We ran r2SCAN meta-GGA on Ca4MgS5 (011) (space group Immm) (half a plane of Mg termination above S) and found that its out-of-plane displacement of outer magnesium atoms (positive away from the slab centre) is -0.44 angstrom.

We ran r2SCAN meta-GGA on ZrTaSb (001) (space group I4/mmm) (Zr termination above Sb) and found that its out-of-plane displacement of outer zirconium atoms (positive away from the slab centre) is -0.21 angstrom.

We ran r2SCAN meta-GGA on YNiAl2 (100) (space group Cmcm) (YNiAl2 termination above YNiAl2) and found that its out-of-plane displacement of outer yttrium atoms (positive away from the slab centre) is -0.04 angstrom, its out-of-plane displacement of outer nickel atoms (positive away from the slab centre) is -0.07 angstrom and its out-of-plane displacement of outer aluminum atoms (positive away from the slab centre) is 0.01 angstrom.

When CuMg4O5 (401) (space group C2/m) (O termination above CuMg4O3) is calculated with r2SCAN meta-GGA, the out-of-plane displacement of outer oxygen atoms (positive away from the slab centre) is 0.04 angstrom.

When the (01-111) surface of tellurantimony (Sb2Te3) (Te (out of SbTe) termination above Sb (out of SbTe) and Te) is calculated with r2SCAN+rVV10, the out-of-plane displacement of outer tellurium atoms (positive away from the slab centre) is -0.07 angstrom.

When the (100) surface of Ca3Fe3N5 (space group P-1) (ending in N over Ca) is calculated with r2SCAN meta-GGA, the out-of-plane displacement of outer nitrogen atoms (positive away from the slab centre) is -0.01 angstrom.

We ran r2SCAN meta-GGA on BaNpO2(PO4)·H2O (110) (space group P2_1/c) (OH (out of BaO2PH) termination above H, H (out of NpO3H), O, OH (out of O2H), O (out of BaO), BaO (out of BaO3H), NpO3 (out of NpO3H), Np, P, BaOP (out of BaO2PH) and O) and found that its out-of-plane displacement of outer oxygen atoms (positive away from the slab centre) is -0.02 angstrom and its out-of-plane displacement of outer hydrogen atoms (positive away from the slab centre) is 0.70 angstrom.

We ran r2SCAN meta-GGA on Sr2Sb2O2S3 (20-1) (space group C2/m) (S termination above Sb) and found that its out-of-plane displacement of outer sulfur atoms (positive away from the slab centre) is -0.08 angstrom.

When MgH4C4O6 (111) (space group C2/c) (half a plane of H termination above O) is calculated with r2SCAN meta-GGA, the out-of-plane displacement of outer hydrogen atoms (positive away from the slab centre) is -0.35 angstrom.

We ran r2SCAN meta-GGA on the (201) surface of Tm4Ni2InGe4 (space group C2/m) (ending in Tm over Ge) and found that its out-of-plane displacement of outer thulium atoms (positive away from the slab centre) is -0.12 angstrom.

When Ba2RuO2Se2 (111) (space group C2/m) (O termination above Se) is calculated with r2SCAN meta-GGA, the out-of-plane displacement of outer oxygen atoms (positive away from the slab centre) is -0.06 angstrom.

We ran r2SCAN meta-GGA on MnSn2 (101) (space group I4/mcm) (Sn termination above Mn) and found that its out-of-plane displacement of outer tin atoms (positive away from the slab centre) is -0.10 angstrom.

When Al2Se3 (010) (space group Cc) (AlSe3 termination above Al) is calculated with r2SCAN meta-GGA, the out-of-plane displacement of outer aluminum atoms (positive away from the slab centre) is -1.31 angstrom.

We ran r2SCAN meta-GGA on the (010) surface of Li2CdSiS4 (space group Pmn21) (ending in Li2S2 over S) and found that its out-of-plane displacement of outer lithium atoms (positive away from the slab centre) is -0.28 angstrom and its out-of-plane displacement of outer sulfur atoms (positive away from the slab centre) is 0.09 angstrom.

We ran r2SCAN meta-GGA on chalcopyrite BeSiN2 (102) (BeSiN2 termination above BeSiN2) and found that its out-of-plane displacement of outer beryllium atoms (positive away from the slab centre) is -0.19 angstrom and its out-of-plane displacement of outer silicon atoms (positive away from the slab centre) is -0.21 angstrom.

We ran r2SCAN meta-GGA on BaYPt2Zn2 (10-11) (space group P-3m1) (half a plane of Y termination above Pt) and found that its out-of-plane displacement of outer yttrium atoms (positive away from the slab centre) is -0.37 angstrom.